When MgZrIrIn (110) (F-43m) (6.9-Å-thick slab) is calculated with HSE12s, the calculated bandgap energy is 0.0 eV.
When EuIrSn2 (001) (Cmcm) (15.0-Å-thick slab) is calculated with HISS, the calculated bandgap energy is 0.0 eV.
When Ba2ZnAsSb (100) (P21/m) (14.9-Å-thick slab) is calculated with GGA-PBEsol, the calculated bandgap energy is 0.3 eV.
When a (100) film of Ca2Pd2Cu (about 7 Å thick (on the ordered crystal's own axes), with Sr for the outermost Ca) is calculated with HSE, the calculated bandgap energy is 0.0 eV.
We ran HISS+SOC on KRhSe2 (P-3m1) and found that its calculated bandgap energy is 2.0 eV.
We ran HSE on NaO2Cl (100) (C2/c) (14.5-Å-thick slab) and found that its calculated bandgap energy is 4.5 eV.
We ran HSE on a film with its surfaces parallel to the (100) planes of ScAu8Ag2 (~14 Å thick, indexed on the ordered crystal's axes, outermost Ag replaced by Li) and found that its calculated bandgap energy is 0.0 eV.
We ran HISS on Mn3Ni (100) (I4/mmm) (3.5-Å-thick slab) and found that its calculated bandgap energy is 0.0 eV.